optB86b-vdW run on ordered KLi4Ta0.5Nb0.5O5 [P1], +1.6% biaxial strain in the (010) plane finished: calculated energy band gap = 4.19 eV
BLYP run on CrZrN2 [R-3m], at 6 GPa finished: volume per atom = 10.6 Å³ per atom
AM05 run on In5Ga3Te8 [C2] finished: calculated energy band gap = 0.17 eV
HSE06@PBE run on BiSbTe3, sheet finished: calculated energy band gap = 1.19 eV
PBEsol run on NaCs2Br3 [P-3m1] finished: G_VRH = 6.01 GPa, polycrystalline Young's modulus (Hill) = 15.80 GPa, elastic stiffness constant C11 = 18.79 GPa, elastic stiffness constant C12 = 10.01 GPa, elastic stiffness constant C13 = 12.16 GPa
PBE run on orthorhombic SnCdO3, +2.25% uniaxial strain along [010] finished: volume per atom = 12.8 Å³ per atom
PBEsol run on Mg4SrSi3 [P4/mmm] finished: volume per atom = 21.7 Å³ per atom
PBE run on Cu2RbKO3 [R-3m], at 3 GPa finished: electronic density of states near the Fermi level (within about 0.2 eV) = 0.525 states/eV per atom
LDA run on Ge2PBr, sheet, +2% biaxial strain in its plane finished: E_strain = 4.853 meV/atom, mean in-plane stress (σxx + σyy)/2 (negative in compression) = 1.826 N/m
PBE run on CdAl13Co2 [Amm2], -0.5% biaxial strain in the (001) plane finished: first-shell Co bond distance (max.) = 2.773 angstrom, out-of-plane strain normal to (001) = 0.693 %
PBE run on Ta3Se8 [R-3], on the lattice of Ir3Se8 finished: electronic density of states near the Fermi level (within about 0.4 eV) = 0.543 states/eV per atom
MACE-MPA-0 (machine-learned potential) run on AlCdBaSi2 [P3m1] finished: G_VRH = 21.21 GPa, polycrystalline Young's modulus (Hill) = 54.87 GPa, elastic stiffness constant C11 = 73.44 GPa, elastic stiffness constant C12 = 25.89 GPa, elastic stiffness constant C13 = 30.62 GPa, elastic stiffness constant C33 = 78.87 GPa